With HISS, we obtain for interstitial O in amorphous InGaZnO4 (at a site where it rests at charge 0 as a peroxide ion, with O bonded to In at 2.24 Å, In at 2.25 Å, In at 2.30 Å, and O bonded to Ga at 2.09 Å, Ga at 2.32 Å) (remark: a learned potential made the glass; not checked against measurements, and a related check on crystals missed; one site in one model) a transition level below conduction band (0/-2) of 1.55 eV and a transition level above valence band (0/-2) of 1.70 eV.